Crystal	Space group	Theory	Remark	DOS within ~0.4 eV of E_F [states/eV per atom]
Ag11CuSn4	Fmm2, no. 42	DFT-PBE	-	0.261
HfNbGe2O8	I-4m2, no. 119	optB88-vdW	doubtful	0.303